Calculated properties

4H-SiC (P63mc), P on Si's site next to interstitial N, 4H polytype, charge 0, Cs symmetry, local vibrational mode: the highest of 3, an asymmetric C-N-P stretch by PBEsol at r2SCAN's lattice => harm. freq. 1360 cm-1
OH-terminated α-cristobalite SiO₂(101) with 4.9 single Si-OH groups per nm², band of the wag of NH2 bonded to Hf (mixed with the Hf-N stretch of NH2 bonded to Hf; one mode per cell) at the reacting site after the step O-HfCl3* + NH3 → O-HfCl2(NH2)* + HCl (earlier: HfCl4 binds at O-H and loses Cl as HCl), in-plane cell area of 1.6 nm² by rev-vdW-DF2 (remark: such values missed their lab check in r2SCAN+rVV10; the product may have lower forms; less sure, as it couples to atoms that were held) => harm. freq. 520 cm-1
silicon (001) (clean, 2x1 reconstruction), band of the Si-H stretch of SiH2 bonded to C and Ge (2 modes per cell) at the reacting site after the step SiH3CH3(g) → SiH2CH3* + H* (at the two atoms of one dimer (bare Si and bare Ge)), in-plane cell area of 2.4 nm² by PBEsol (remark: the product may have lower forms) => intensity-weighted centroid of the harmonic frequencies 2125 cm-1
rhombohedral perovskite LaAlO₃, pair made of magnesium substituting for aluminum and nitrogen substituting for oxygen, charge +3, C1 symmetry, local vibrational mode: the 2nd highest of 2 found about its light atoms, mainly a stretch of O-N by HSE06 at r2SCAN's lattice (remark: its lab check passed, but had no case like this; the defect has a further local mode, which wasn't calculated) => harm. freq. 1075 cm-1
otherwise H-covered Ge(001)-2×1, with its top layer of Si, band of the twist of SiH2 bonded to two Ge (one mode per cell) at the reacting site before the step Cl* + H* → HCl(g) (with both atoms from the first of two neighbouring top atoms that aren't dimerised (SiH-Cl and SiH-H); each site atom also has an outer H), 2.6 nm² cell by PBEsol => harm. freq. 572 cm-1
monoclinic HfO₂ (P2₁/c), pair made of tin substituting for hafnium and the hydrogen interstitial, charge -1, C1 symmetry, local vibrational mode: the highest of 3 by RPBE at r2SCAN's lattice => harm. freq. 1440 cm-1
zinc-blende Si₀.₅Ge₀.₅ (F4̄3m), pair made of the fluorine interstitial and the oxygen interstitial, an ordered alloy, charge -1, Cs symmetry, local vibrational mode: the 3rd highest of 7 found about its light atoms, mainly a stretch of Si-F by PBEsol at r2SCAN's lattice (remark: the defect has a further local mode, which wasn't calculated) => harmonic vibrational frequency (64-site supercell, single k-point) 434 cm-1
beta-Si3N4 (P63/m), C on Si's site next to C on Si's site, charge -2, Cs symmetry, local vibrational mode: the 3rd highest of 3 found about its light atoms, in a phonon gap by r²SCAN (remark: its lab check passed, but had no case like this; further local modes may be missing; may lie within the host's longitudinal optical band) => harm. freq. 769 cm-1, harmonic vibrational frequency (84-site supercell, single k-point) 761 cm-1, harmonic frequency with both ¹²C atoms of the defect replaced by ¹³C 762 cm-1
2H-MoS₂ (P6₃/mmc), pair made of nitrogen substituting for sulfur and a sulfur monovacancy, 2H polytype, at the measured lattice, charge +1, C3v symmetry, local vibrational mode: the highest of 2, 2-fold degenerate by HSE06 (remark: the structure may be metastable in r2SCAN) => harm. freq. 718 cm-1
gaseous BiI2⁺, singlet, cation of: bismuth diiodide by ωB97X-D3(BJ) => harm. freq. (mode 1/3, ascending) 66 cm-1, harm. freq. (mode 2/3, ascending) 226 cm-1, harm. freq. (mode 3/3, ascending) 227 cm-1
gaseous MoO2⁻, quartet, anion of: molybdenum dioxide by ωB97X-D3(BJ) => harm. freq. (mode 1/3, ascending) 260 cm-1, harm. freq. (mode 2/3, ascending) 886 cm-1, harm. freq. (mode 3/3, ascending) 950 cm-1
tungstenite (WS₂) (P6₃/mmc), hydrogen interstitial, 2H polytype, at the measured lattice, charge 0, Cs symmetry, local vibrational mode: the highest of 4, mainly a stretch of S-H by HSE06 (remark: rough, as the stretch pulls hard on its neighbours) => harm. freq. 1965 cm-1
clean Si0.75Ge0.25(001)-2×1, gain peak (mostly the Si-H stretch of SiH bonded to Ge and two Si) in the infrared difference spectrum (after less before, reacting groups only, field normal to the surface, 20 cm-1 line width) of the step Si2H6(g) → Si2H5* + H* (at the two atoms of one dimer (bare Si and bare Si)), 2.4 nm² cell by r2SCAN+rVV10 (remark: the product may have lower forms) => harm. freq. 2151 cm-1
zinc-blende InP (F4̄3m), pair made of carbon substituting for phosphorus and sulfur substituting for phosphorus, charge 0, Cs symmetry, local vibrational mode: the 2nd highest of 3 by RPBE at r2SCAN's lattice => harmonic vibrational frequency (64-site supercell, single k-point) 524 cm-1
surface-hydroxylated α-Al₂O₃(0001) with bridge-bonded OH at an areal density of 15.3 nm⁻², band of the antisymmetric deformation of SiH3 bonded to O (2 modes per cell) at the reacting site after the step O-H* + SiH3(NSi2H6) → O-SiH3* + disilazane, in-plane cell area of 1.4 nm² by r2SCAN+rVV10 (remark: such values missed their lab check in r2SCAN+rVV10; the product may have lower forms) => intensity-weighted centroid of the harmonic frequencies 957 cm-1, ν̃_harm with H replaced by ²H 694 cm-1
bare Cu(111), band of the twist of CH2 bonded to C and S (mixed with the rock of CH3 bonded to C; the lower in wavenumber of 2 such; one mode per cell) at the reacting site after the step EtSH → SEt* + H* (EtSH dissociates at a bond to H), 0.9 nm² cell by r2SCAN+rVV10 (remark: such values missed their lab check in r2SCAN+rVV10; the product may have lower forms) => harm. freq. 1010 cm-1, ν̃_harm with H replaced by ²H 752 cm-1